DFT results

Calculations on the (112̄0) face of WMoN₂ (P3m1, no. 156) (film thickness 7.2 Å) with PET-OMat-S (machine-learned potential) yield a surface energy of 1.31 J/m2.
With DFT (LDA), we obtain for the (112̄0) face of NaSbTe₂ (R3̄m, no. 166) (film thickness 4.4 Å) (remark: doubtful: it includes the strain energy of another functional's geometry) a surface energy of 0.31 J/m2.
With PET-OMAD-S (machine-learned potential), we obtain for the (11-20) surface of CsLuS2 (P63/mmc) (5.9 Å film) a surface energy of 0.56 J/m2.
Calculations on the (010) face of m-lithium zirconate (film thickness 13.6 Å) with DFT-PBE yield a surface energy of 2.23 J/m2.
With DFT-PBE, we obtain for the (010) surface of Ni2GaAs (Pmc21) (5.8 Å film) a surface energy of 1.25 J/m2.
With DFT-PBEsol, we obtain for the (112̄0) face of InGaAsBi (R3m, no. 160) (film thickness 11.0 Å) a surface energy of 0.46 J/m2.
Calculations on the (0001) face of Fe₂Ni (P3̄m1, no. 164) (film thickness 4.9 Å) with MACE-MPA-0 (machine-learned potential) yield a surface energy of 2.30 J/m2.
With PET-MAD-S 1.6 (machine-learned potential), we obtain for the (010) surface of BaH2 (Pnma) (4.1 Å film) a surface energy of 0.47 J/m2.
Calculations on the (010) face of InSc₂N₃ (Immm, no. 71) (film thickness 6.8 Å) with DFT (LDA) yield a surface energy of 1.27 J/m2.
With DFT-PBEsol, we obtain for the (100) surface of ZrO2 (Pca21) (8.0 Å film) (remark: doubtful: it includes the strain energy of another functional's geometry) a surface energy of 1.43 J/m2. Experiment gives ZrO2 (amorphous) a mean surface energy of 0.5 J/m² (surface in air, drop solution calorimetry).
With DFT (LDA), we obtain for the (112̄0) face of Mg₂Sn₂As₃ (R3m, no. 160) (film thickness 4.0 Å) (remark: doubtful: it includes the strain energy of another functional's geometry) a surface energy of 0.56 J/m2.
With PET-OMat-S (machine-learned potential), we obtain for the (101̄0) face of hexagonal close-packed strontium (film thickness 10.9 Å) a surface energy of 0.28 J/m2.